DFT results

V2TaMoO8 in Cmmm
functional: PBEsol
net magnetization: 0.4 Bohr magnetons per atom